compound & symmetry & case & method & remark & work function [eV] \\
\hline
Fe2PtNi & I4/mmm & (100) surface, 3.6 Å film & r²SCAN+rVV10 & - & 4.7 \\
(110)-oriented cubic CrMo$_2$W surface & F$\bar{4}$3m & 4.3-Å-thick slab & DFT-PBEsol & doubtful & 4.5 \\
Ca3Pt2Au & Cmmm & (100) surface, 9.8 Å film & DFT-PBEsol & - & 2.8 \\
Cu2In2Sb & C2/m & (100) surface, 12.8 Å film & DFT-HSE06 & - & 4.1 \\
Co2NiAl3 & P3m1 & (11-20) surface, 8.1 Å film & HISS & doubtful & 4.2 \\
(11$\bar{2}$0)-oriented rhombohedral ZnNiPdSr surface & R3m & 8.5-Å-thick slab & DFT-HSE06 & - & 3.3 \\
(010)-oriented monoclinic InCu$_2$SeS$_2$ surface & Cc & 5.8-Å-thick slab & DFT-r2SCAN & - & 5.7 \\
Pd2Au5Ag2 & C2/m & (001) surface, 8.1 Å film & DFT-HSE06 & - & 4.7 \\
GeSb2Te4 & R3m & sheet, 2 layers & DFT (LDA) & doubtful & 5.3 \\
(10$\bar{1}$1)-oriented trigonal Al$_2$ScSi$_2$ surface & P$\bar{3}$m1 & 9.3-Å-thick slab & DFT-PBEsol & - & 3.8 \\
(110)-oriented monoclinic Mo$_6$WTa$_2$ surface & C2/m & 8.4-Å-thick slab & DFT-r2SCAN & - & 4.0 \\
(001)-oriented tetragonal Ga$_6$Ir$_4$Y surface & I$\bar{4}$2m & 4.6-Å-thick slab & HISS & - & 4.9 \\
Sr2PtIn6 & P-3m1 & (10-10) surface, 11.4 Å film & DFT-r2SCAN & - & 3.1 \\
(10$\bar{1}$0)-oriented trigonal Mo$_4$W$_3$Nb$_2$ surface & P$\bar{3}$m1 & 7.7-Å-thick slab & DFT-r2SCAN & - & 4.0 \\
W2Mo3Se10 & - & Ta substituting for Mo (site 3 of 3) in a sheet, 16.7% Ta & TASK & - & 5.3 \\
HfTi2V2N5 & I4/mmm & (110) surface, 4.2 Å film & DFT-HSE06 & doubtful & 2.6 \\
(110)-oriented tetragonal Al$_5$TaTi$_4$ surface & P4/mmm & 5.9-Å-thick slab & DFT-r2SCAN & - & 4.1 \\
La4Pd2Ag5 & P2/m & (100) surface, 14.8 Å film & DFT-r2SCAN & - & 3.5 \\
(001)-oriented monoclinic RhMg$_2$Ca$_8$ surface & C2/m & 13.4-Å-thick slab & DFT (LDA) & - & 2.0 \\
(100)-oriented tetragonal In$_3$Y$_4$Mg surface & I4/mmm & 7.9-Å-thick slab & DFT-HSE06 & - & 3.8 \\
(11$\bar{2}$0)-oriented trigonal Al$_2$NiPd$_3$Zr$_2$ surface & P3m1 & 6.3-Å-thick slab & DFT-r2SCAN & - & 4.4 \\
monoclinic TaHf$_2$Te$_6$ & C2/m & two-dimensional crystal, N = 2 layers & DFT (LDA) & - & 4.8 \\
(001)-oriented orthorhombic Au$_2$RhNb$_2$ surface & Immm & 14.3-Å-thick slab & DFT-PBEsol & - & 5.1 \\
GdPtSi & I41md & (110) surface, 5.8 Å film & DFT-PBEsol & - & 3.8 \\
ZrZn3 & P63/mmc & (0001) surface, 6.5 Å film & DFT-PBEsol & - & 4.1 \\
(001)-oriented orthorhombic SnRh$_2$ surface & Pnma & 16.0-Å-thick slab & DFT-HSE06 & - & 4.5 \\
(110)-oriented cubic InPdPtY surface & F$\bar{4}$3m & 4.7-Å-thick slab & HSEsol & - & 3.3 \\
(10$\bar{1}$0)-oriented trigonal Pb$_2$Ti$_6$O surface & P$\bar{3}$m1 & 5.1-Å-thick slab & DFT-HSE06 & - & 4.0 \\
PdCd & - & (110) film, about 11 Å thick & DFT-PBEsol & - & 4.3 \\
(10$\bar{1}$0)-oriented hexagonal Al$_6$FeSi$_2$ surface & P$\bar{6}$2m & 17.3-Å-thick slab & DFT-HSE06 & doubtful & 3.9 \\
(001)-oriented monoclinic TiZr$_2$N$_2$ surface & C2/m & 11.3-Å-thick slab & DFT-PBEsol & - & 3.1 \\
AgAuScY & - & slab cut parallel to the (110) plane, roughly 10 Å in thickness, outermost Ag sites occupied by Zn & DFT-PBEsol & - & 3.6 \\